[r²SCAN] Y2HfFe6Ru3B6 (#166): atomic volume = 11.6 Å³/atom